Calculated properties

## tetragonal GeO4Zr(1 1 0) surface in I4_1/amd, tetragonal, film 7.1 angstroms in thickness
DFT-HSE06 results
VBM depth below vacuum: 8.8 eV

## Pb3Sn2S2Se3 in R3m, (11-20) surface, 4.2 Å film
DFT (LDA) results
VBM depth below vacuum: 4.9 eV

## orthorhombic AgBiF2S(1 0 0) surface in Cmcm, orthorhombic, film 7.6 angstroms in thickness
WC results
VBM depth below vacuum: 6.2 eV

## monoclinic ClF2GeRb(0 1 0) surface in P2_1/m, monoclinic, film 9.0 angstroms in thickness
SG4 results
VBM depth below vacuum: 5.7 eV

## monoclinic CFSr(0 1 0) surface in C2/m, monoclinic, film 10.2 angstroms in thickness
r²SCAN+rVV10 results
VBM depth below vacuum: 4.7 eV

## orthorhombic STe4Zn5(1 0 0) surface in Imm2, orthorhombic, film 6.3 angstroms in thickness
DFT-PBEsol results
VBM depth below vacuum: 5.4 eV

## monoclinic BiISe in P2_1/m, monoclinic, two-dimensional (2D) nanosheet, 2-layer
LAK results
VBM depth below vacuum: 6.3 eV
lab value: BiISe (Pnma): ionisation energy 6.3 eV (approximate, BiOI contamination on sample surface)

## orthorhombic CrMg2N4Sr(0 1 0) surface in Pmn2_1, orthorhombic, film 11.2 angstroms in thickness
DFT-r2SCAN results
VBM depth below vacuum: 4.2 eV

## orthorhombic Hg3STe2(1 0 0) surface in Imm2, orthorhombic, film 11.2 angstroms in thickness
DFT (LDA) results
VBM depth below vacuum: 5.1 eV

## tetragonal AuC2K(1 1 0) surface in P4/mmm, tetragonal, film 14.9 angstroms in thickness
BEEF-vdW results
VBM depth below vacuum: 5.2 eV

## monoclinic Ag2AlMn2S6(0 1 0) surface in C2/m, monoclinic, film 10.1 angstroms in thickness
DFT-r2SCAN results
VBM depth below vacuum: 5.5 eV

## tetragonal CaSr4Te5(1 1 0) surface in I4/mmm, tetragonal, film 9.8 angstroms in thickness
DFT-r2SCAN results
VBM depth below vacuum: 4.7 eV

## trigonal BInP2(11-20) surface in P3m1, trigonal, film 3.6 angstroms in thickness
r²SCAN+SOC results
VBM depth below vacuum: 5.4 eV

## rhombohedral BeCd3S2Te2(11-20) surface in R3m, rhombohedral, film 6.3 angstroms in thickness
HSE12 results
VBM depth below vacuum: 6.3 eV

## monoclinic HgPb2S3(0 0 1) surface in C2/m, monoclinic, film 12.0 angstroms in thickness
DFT (LDA) results
VBM depth below vacuum: 4.7 eV

## CoSeBr in C2/m, sheet, 3 layers
rVV10 results
VBM depth below vacuum: 5.4 eV